r²SCAN run on cubic AgCd₇ (331) (#225) finished: surface energy = 0.53 J/m^2
r²SCAN run on MgTa2N3 (P63/mcm), (11-20) surface finished: workfunction = 3.46 eV
r²SCAN run on Li2MnSnSe4 (Pc) finished: net spin moment = 0.00 Bohr magnetons per atom
HSE run on orthorhombic MgBe₂Te₃ (#36) finished: calculated energy gap = 3.15 eV